Computed values

| crystal | space group | case | functional | remark | core-level Y 3d binding-energy shift (relative to the same site in the perfect crystal) [eV] | core-level Y 3d binding-energy shift (relative to the mean over Y's sites in the perfect crystal) [eV] | initial-state part of the Y 3d shift (relative to the same site in the perfect crystal) [eV] | final-state (screening) part of the Y 3d shift (relative to the same site in the perfect crystal) [eV] |
|---|---|---|---|---|---|---|---|---|
| cubic yttrium(III) oxide | Ia-3, No. 206 | Si replacing Y complexed with an O interstitial, charge +1, on the Y site with 6 O at 2.25 to 2.33 Å, atom: Y with 7 O at 2.23 to 2.62 Å, 2.6 Å from the defect | r²SCAN ΔSCF | such values missed their lab check, which had only other elements | 0.38 | 0.35 | 0.38 | 0.00 |